crystal & space group & method & volume [Å³/atom] \\
\hline
cubic LiAgZnIn & F$\bar{4}$3m & r²SCAN+SOC & 17.0 \\